First-principles data

According to transition-state theory on HSE06-D3(BJ)//r2SCAN+rVV10, HfCl4 adsorbed on a full inhibitor layer of p-toluidine (bound by toluidine + OH* → C7H8N* + H2O; 4.2 per nm²) on OH-terminated amorphous HfO2 (6.7 OH nm⁻²) (1.19 nm² slab cell, gas phase at 10 Pa) (remark: not checked against measurements; one patch of a glass that a learned potential made; with estimated vibrations) has a log10 of the equilibrium fractional coverage by the intact molecule at 250 °C, ignoring reactions of -8.7.